Calculated properties

r2SCAN+rVV10 predicts that a surface Ru atom (bonded to 6 Al and 4 Ru, and to F of the adsorbate; 0.1 Å above the adsorbate-free surface's top heavy atom) beside reacted SiMe3F (split into C2H6FSi (on Ru) and CH3 (on Ru)) on clean RuAl(110) (1.00 nm⁻² coverage) (remark: other products may be lower) has a shortest bond length Ru-Al of 2.57 Å, a longest bond length Ru-Al of 2.60 Å, a shortest bond length Ru-Ru of 3.00 Å, a longest bond length Ru-Ru of 3.04 Å and a bond length Ru-F (to the adsorbate) of 2.26 Å.